| crystal | symmetry | method | electron mass (along a) [m_e] | electron mass (along b) [m_e] | electron mass (normal to the ab plane) [m_e] |
|---|---|---|---|---|---|
| CsRbAu<sub>2</sub>ZrTe<sub>4</sub> | P2, #3 | r²SCAN+rVV10 | 0.38 | 0.52 | 2.5 |